DFT results

Q: What does PBE give for BiGaO$_{3}$ (C2/m, No. 12)?
A: The enthalpy of formation is -1.38 eV per atom.

Q: What does PBEsol give for TaNb3S7Te (Cm) (remark: doubtful: it includes the strain energy of another functional's geometry)?
A: The enthalpy of formation is -1.05 eV per atom.

Task: estimate the PBE+D3(BJ) result for AlB$_{5}$N$_{3}$P$_{3}$ (Cm, No. 8).
Answer: enthalpy of formation -0.36 eV per atom

Task: estimate the PBE result for Sr2ZrRuO6 (P4/mmm) (remark: not the ground state; doubtful: it includes the strain energy of another functional's geometry).
Answer: enthalpy of formation -2.51 eV per atom

Task: estimate the PBE result for Li$_{3}$CuF$_{6}$ (Pna2$_{1}$, No. 33).
Answer: enthalpy of formation -2.35 eV per atom

As measured, NbSi2 (P6222) has a formation enthalpy of -32.1 kcal/mol (298 K).
Q: What does PBE give for niobium disilicide (P6/mmm, No. 191)?
A: The enthalpy of formation is -0.10 eV per atom.

Q: What does MACE-MPA-0 (machine-learned potential) give for CaCd$_{2}$ZnO$_{4}$ (Cm, No. 8)?
A: The enthalpy of formation is -1.69 eV per atom.

Task: estimate the rev-vdW-DF2 result for ordered MoS$_{1.5}$Se$_{0.5}$ (Pmm2, No. 25).
Answer: enthalpy of formation -0.94 eV per atom

Q: What does PBE give for CsCuI3 (P63/mmc)?
A: The enthalpy of formation is -0.76 eV per atom.

Q: What does PBE give for Ti4C3N (Pm-3m)?
A: The enthalpy of formation is -1.14 eV per atom.

Task: estimate the BLYP result for GaAlP2 (R3m) (remark: doubtful: it includes the strain energy of another functional's geometry).
Answer: enthalpy of formation -0.65 eV per atom

In the lab, GaP (sphalerite, F-43m) shows a formation enthalpy of -24.4 kcal/mol (298 K, dissociation pressure).
Q: What does PBE give for wurtzite GaP (P63mc)?
A: The enthalpy of formation is -0.44 eV per atom.

Task: estimate the r2SCAN result for Sc$_{5}$AlN$_{6}$ (C2/m, No. 12).
Answer: enthalpy of formation -2.01 eV per atom

Q: What does PBE+rVV10L give for ordered InP$_{0.5}$As$_{0.5}$ (Ima2, No. 46) (remark: doubtful: it includes the strain energy of another functional's geometry)?
A: The enthalpy of formation is -0.19 eV per atom.

Task: estimate the rev-vdW-DF2 result for WMoSe4 (P-6m2).
Answer: enthalpy of formation -0.62 eV per atom

Q: What does AM05 give for Ba3SrTa2O9 (P63/mmc) (remark: doubtful: it includes the strain energy of another functional's geometry)?
A: The enthalpy of formation is -3.12 eV per atom.